crystal	system	theory	ΔE_mix vs. isostructural 2D In2Ga2S3Se and 2D In2Al2S3Se [meV/atom]
In2AlGaS3Se	two-dimensional (2D) nanosheet	r²SCAN	0.807